Calculated properties

Formula; Case; Functional; Remark; Reverse barrier (from the adsorbed products) [eV]
Si(111) surface with each topmost Si atom bonded to one F atom; "etch step (*Si)SiF3 + HCl(g) → *SiH + SiClF3(g) (HCl breaking the last Si-Si back bond; once the site has reacted with 2 F2), 1.15 nm² cell"; r2SCAN+rVV10; "this method missed its lab check on barriers; a lower path may exist; an adsorbed atom starts beneath the surface; may include the relief of strain in an etched pit; other bonds change too"; 2.55
(101)-oriented α-cristobalite SiO2 with 4.9 single surface silanol groups per square nanometer; "etch step (*O)3Sn(OH) + HF(g) + H2O(g) → (*O)3SnF + H2O(g) + H2O(g) (HF replacing OH, with H2O as the proton's relay; Sn in place of the reacting Si atom), 1.63 nm² cell"; HSE06-D3(BJ)//r2SCAN+rVV10 with a CCSD(T) cluster correction; "r2SCAN+rVV10 missed its lab check on barriers; a barrierless path may exist; a higher saddle may lie on the way; the saddle covers only a later part of the step; the saddle covers only part of the step"; 0.13